DFT results

| formula | case | theory | remark | log10(k_reverse [s⁻¹]) at 125 °C, incl. ZPE | log10(k_reverse [s⁻¹]) at 400 °C, incl. ZPE |
|---|---|---|---|---|---|
| Ga DB backed by three As atoms near the In0.5Ga0.5As(110)/Al2O3 interface | 1.2 Å into the In0.5Ga0.5As from interface 1, the upper (110) face of In0.5Ga0.5As against Al2O3, total charge 0, reaction: Ga-H + H2O → Ga-OH + H2 | RPBE + transition-state theory with a kT/h prefactor | one path at one site in one model; the products have a lower arrangement; not checked against measurements | 2.8 | 7.2 |
| a Ge dangling bond (backed by three Ge) near the interface of GeO2 on Ge(111) | 1.0 Å into the Ge from interface 1, total charge 0, reaction: Ge• + H2 → Ge-H + H | HSE06 + transition-state theory with a kT/h prefactor | one path at one site in one model; the released atom ends up bonded, not free; may include a change elsewhere in the stack; not checked against measurements | 2.2 | 6.8 |
| SiO2 on Si0.75Ge0.25(001) strained to Si | Si dangling bond (backed by two Si and one Ge, a model of the Pb1 centre) near the interface, 1.0 Å into the Si0.75Ge0.25 from interface 1, total charge -1, reaction: Si-H → bare Si + H in a nearby bond | HISS + transition-state theory with a kT/h prefactor | one path at one site in one model; the products have a lower arrangement; the same calculation in HSE06 missed its lab check | 9.4 | 11.1 |